Q: What does DFT-HSE06 give for orthorhombic Hf7SiC2N2 (Pmm2)?
A: The calculated energy band gap is 0.00 eV.

Task: estimate the HSE06@PBE result for tetragonal Ba3SnHf2O9 (P4/mmm) (at 1.5 GPa).
Answer: calculated energy band gap 4.39 eV

Task: estimate the DFT-r2SCAN result for orthorhombic Mn2PtPdNi4 (Pmm2).
Answer: D(E) averaged from about 0.2 eV below to about 0.2 eV above E_F 0.539 states/eV per atom, electron spin polarization in an energy window around E_F -34.95 % and max. atomic spin moment m_s 3.832 μ_B

Task: estimate the MACE-MPA-0 (machine-learned potential) result for Hg3S2Se (P-4m2).
Answer: lowest optical phonon frequency at Γ (imaginary shown as negative) 12.32 cm-1

Task: estimate the DFT-PBEsol result for CsGaSe3 (Cc) (+3% shear strain between [100] and [010]).
Answer: electron effective mass m* 0.75 m₀

Task: estimate the DFT-r2SCAN result for orthorhombic Sc5AsS4 (Immm).
Answer: Debye temperature from elastic constants 493.2 K

Task: estimate the MACE-MPA-0 (machine-learned potential) result for tetragonal divanadium nitride (V2N) (I41/amd).
Answer: lowest optical phonon frequency at Γ (imaginary shown as negative) 95.73 cm-1

Task: estimate the DFT-HSE06 result for rhombohedral TiRu4NiAl2 (R-3m) (remark: doubtful: it includes the strain energy of another functional's geometry).
Answer: ΔE_f -0.65 eV/atom